Simulation summary

HSE06 predicts that a 2D sheet of Bi3InSe3Te3 has an ionization energy of 6.07 eV.
GGA-PBE gives a 2D sheet of HfZrS4 an ionization energy of 6.44 eV.